When NiSi2 (Fm-3m) (at 1.5 GPa) is calculated with GFN1-xTB (tight binding) (remark: without LO-TO splitting), the highest zone-center phonon frequency is 201 cm⁻¹.
We ran r²SCAN on MgNbMo2 (P2/m) and found that its volume is 17 Å³ per atom.